Compound  Symmetry  System  Theory  Remark  Result  expt.
Zr6CON(101)  P42nm  outermost layer Zr, subsurface O, Zr, Zr and C  r2SCAN  -  work function φ 3.08 eV  -
FeBi2SbO8  Cmmm  -  r²SCAN+U  -  magnetic polarization J 0.31 T; spin polarisation at the Fermi level 10 %  -
Ba3(BO3)As  P63/mmc  As vacancy  HSE06  further charges may be stable  double donor level (2+/+) above Ev 0.80 eV; double donor level (2+/+) below Ec 1.50 eV; donor level (+/0) above Ev 2.23 eV; donor level (+/0) below Ec 0.06 eV  -
Pd2YbSi2(001)  I4/mmm  outermost layer a half-occupied layer of Si, subsurface 2 Pd  r2SCAN  -  work function φ 4.74 eV  -
Ti2Gd2O7 pyrochlore  -  neutral Gd-site vacancy (V_Gd), Gd-rich  r2SCAN  -  formation energy 12.21 eV  -
Nb3KO8  Cmcm  F incorporated on the O sublattice (F_O), site 8f at 0 0.43 0.56  r²SCAN with HSE06 band edges  further charges may be stable  E_ZPL (hole capture, initial charge 0) 3.68 eV; dFC (hole capture, initial charge state 0) 0.81 eV; mean phonon energy Eph for capture of a hole by the 0 charge state 90 meV; lower bound on the electron–phonon coupling strength (Huang–Rhys S) for hole capture at defect charge 0 9.1; classical nonradiative hole-trapping barrier (defect charge 0 before capture) 2.52 eV; emission maximum assuming radiative hole capture by a center of charge 0 2.86 eV  -
Sn2Y2La2O(101)  I4/mmm  outermost layer a half-occupied layer of YO, subsurface La  r2SCAN  -  surface energy 1.06 J/m²  -
InTi4N(100)  Cmcm  outermost layer InTi4N, subsurface InTi4N  r2SCAN  -  surface energy 1.64 J/m²  -
Ca4SiN4(10-1)  P21/c  outermost layer Ca, subsurface Ca and 2 N, from the bulk band edges  HSE06  -  CBM depth below vacuum 0.55 eV  -
monoclinic HfO2  -  Sn–N defect pair (Sn_Hf–N_i)  PBE0  N_i can rearrange into a lower defect  pairing energy for (Sn_Hf-N_i)••• from Sn_Hf× + N_i••• (energy cost of separating the pair) 0.42 eV; pairing energy for (Sn_Hf-N_i)•• from Sn_Hf× + N_i•• (energy cost of separating the pair) 0.12 eV; pairing energy for (Sn_Hf-N_i)• from Sn_Hf× + N_i• (energy cost of separating the pair) 0.12 eV; pairing energy for (Sn_Hf-N_i)× from Sn_Hf× + N_i× (energy cost of separating the pair) 0.27 eV; pairing energy for (Sn_Hf-N_i)′ from Sn_Hf× + N_i′ (energy cost of separating the pair) 0.32 eV  -
ZnTe  -  Li incorporated on the Zn sublattice (Li_Zn)  DD-RSH-CAM  -  acceptor level (0/-) above Ev 0.07 eV; acceptor level (0/-) below Ec 2.73 eV  ZnTe (F-43m): defect level above the valence band 60.5 meV (for Li, acceptor)
CaFe2O4-type Co2CaO4  -  Ca-on-Co antisite (Ca_Co), site 4c at 0.06 0.25 0.39  HSE06  further charges may be stable  acceptor level (0/-) above Ev 0.78 eV; acceptor level (0/-) below Ec 2.78 eV  -
Al2Ba2O5  Imma  O-site vacancy (V_O), site 4c at 0.25 0.25 0.25  r²SCAN with HSE06 band edges  further charges may be stable; The perfect crystal gains by a distortion that a defect or a carrier set off in another calculation, so it is probably unstable at 0 K, and these numbers are for the undistorted form; From another starting structure this defect rearranged the whole cell, so a lower form exists, its energies are upper limits, and its levels may be wrong  double donor level (2+/+) above Ev 1.90 eV; double donor level (2+/+) below Ec 2.27 eV; donor level (+/0) above Ev 2.39 eV; donor level (+/0) below Ec 1.78 eV  -
α-Al2O3  R-3c  C–Zn defect pair (C_Al–Zn_Al)  r2SCAN  C_Al–Zn_Al(-6) has rearranged away from the named sites; the host may rearrange around C_Al–Zn_Al(-6); C_Al–Zn_Al(-6) may not be converged  metastable transition level (5-/6-) above Ev 5.53 eV  -
IrBa2O5(101)  Pnma  outermost layer 2 O, subsurface Ba  r2SCAN  -  magnetic moment within the atomic spheres of the uppermost Ir atoms 0.94 Bohr magnetons  -
GaCuTeS  Cc  interstitial H atom (H_i), in the growth that favours it most  r²SCAN with HSE06 band edges  further charges may be stable  defect formation energy E^f for a mid-gap Fermi level 1.92 eV  -